Simulation summary

Crystal  Symmetry  System  Method  Electronic DOS in a window of about ±0.4 eV centered on the Fermi energy [states/eV per atom]
TiTaAl₆ intermetallic  Cmmm  neutral Ti-on-Ta antisite defect (Ti_Ta), 32-site supercell  DFT (LDA)  0.356